Computed values

When a (0 0 1)-oriented CrB-type nickel monoboride surface (7.5 Å thick film) is calculated with PBEsol, the D(E) averaged from about 0.2 eV below to about 0.2 eV above EF is 0.360 states/eV per atom.
We ran r2SCAN on a (0 1 0)-oriented orthorhombic lead chloride surface (6.7 Å thick film) and found that its electron affinity (EA) is 4.3 eV.